At the r2SCAN level, GaPd8 [I4/mmm] shows an interband imaginary permittivity ε″ at 3 eV of 9.5 and an interband imaginary permittivity ε″ at 5 eV of 5.5. At the r2SCAN level, Ag13Sb2 [P-1] shows a ΔEf of 0.03 eV/atom. At the r2SCAN level, ScOs2 [P63/mmc] shows an absorption cross section per particle volume (C_abs/V) for a small sphere immersed in water, 400 to 700 nm of 11 μm²/μm³ and an absorption cross section per particle volume (C_abs/V) for a small sphere immersed in water, 700 to 1350 nm of 3.6 μm²/μm³. At the r2SCAN level, Cu5Au6Ga [P2/m] shows a 450 nm reflectance of 52 %, a 550 nm reflectance of 65 %, a 633 nm reflectance of 77 % and a 650 nm reflectance of 79 %. At the r2SCAN level, CrN [Immm] shows an electron effective mass m* of 0.22 m_e. At the r2SCAN level, Ga2AuPd3 [Ibam] shows a real part ε1 of the complex permittivity for 633 nm light of -7.8 and an Im(ε) at 633 nm of 22. At the r2SCAN level, Hf2Pd3Pt3 [Pmmm] shows an average atomic basin volume of hafnium from Bader analysis of 11.8 Å³, an average atomic basin volume of palladium from Bader analysis of 16.0 Å³ and an average atomic basin volume of platinum from Bader analysis of 18.6 Å³. At the r2SCAN+rVV10 level, Pu2GaKCl8 [P2/m] shows a minimum Pu–Cl interatomic distance of 2.84 Å, a minimum Ga–Cl interatomic distance of 3.06 Å and a minimum K–Cl interatomic distance of 3.09 Å. At the r2SCAN+rVV10 level, Cs2SrBr2Cl2 [I4/mmm] shows a ΔEf of -2.41 eV/atom. At the r2SCAN+U level, CaLa7Mn8O24 [Pm] shows a Ca 3d partial density of states at the Fermi level per eV per Ca atom of 0.004, a La 5d partial density of states at the Fermi level per eV per La atom of 0.007, a La 4f partial density of states at the Fermi level per eV per La atom of 0.003, a Mn 3d partial density of states at the Fermi level per eV per Mn atom of 0.24 and an O 2p partial density of states at the Fermi level per eV per O atom of 0.066. According to r2SCAN, SnMn2Na2S6 [C2/m] has a magnetization M of 0.00 μB per atom. At the r2SCAN level, ZnMg4La5 [P4/mmm] shows a modulus of rigidity (G) of 21.3 GPa, a modulus of elasticity in tension of 53.4 GPa, a Poisson ratio (ν) of 0.25, a crystallographic density Dx of 4.67 g/cc, a bulk modulus of 36.1 GPa and an A^U of 2.3.